Compound & System & Theory & Remark & Segregation energy relative to a substitutional site in bulk Ru (negative = favorable segregation) [eV] \\
\hline
Si at the (10-11)[1-210] symmetric tilt grain boundary in hcp Ru & substituting on the most open Ru site, one solute atom per 0.66 nm² & r²SCAN & this method missed its lab check & 0.21 \\